Simulation summary

When an isolated sheet of ordered Cd<sub>0.5</sub>Zn<sub>0.5</sub>Cl<sub>2</sub> is calculated with DFT (PBE), the effective mass of electrons is 0.45 m₀. We ran mBJ on rhombohedral bismuth iron oxide (+2.4% biaxial strain in the (0001) plane) and found that its effective mass of electrons is 3.99 m₀. When BiLiO<sub>6</sub>Zr<sub>2</sub> (C2/m, #12) is calculated with DFT (PBEsol) (remark: doubtful), the effective mass of electrons is 0.78 m₀. When ClCuFH (R3m, #160) (+2% biaxial strain in the (0001) plane) is calculated with DFT-LDA, the effective mass of electrons is 0.34 m₀. We ran PBE+D3(BJ) on TiPtS4 (P2/m) (remark: doubtful: the gap is so narrow that the bands may be inverted) and found that its effective mass of electrons is 0.41 m₀. We ran DFT (PBE) on H<sub>2</sub>NiO<sub>5</sub>Se (C2/c, #15) (remark: doubtful) and found that its effective mass of electrons is 3.55 m₀. We ran PBE+D3(BJ) on WMoS4 (P-6m2) and found that its effective mass of electrons is 0.55 m₀. Experiment gives SiO2 (amorphous) an electron mass of 0.5 m_e (film, tunnelling effective mass, thermally grown thin oxide, Fowler-Nordheim tunnelling). We ran PBE+D3(BJ) on β-tridymite silicon(IV) oxide (-2% biaxial strain in the (11-20) plane) and found that its effective mass of electrons is 1.16 m₀.